Computed values

Cu₈SnGe (P422)
functional: PET-OMAD-S (machine-learned potential)
remark: doubtful: the cell and its end members may not have kept one structure
energy relative to the composition-weighted average of Cu₄Ge and Cu₄Sn in their P4/nbm forms: 12.52 meV per atom